Computed values

DD-RSH-CAM with spin-orbit coupling gives MoTeSe in Pnma a calculated lowest direct band-to-band transition energy minus band gap in DD-RSH-CAM of 0.10 eV.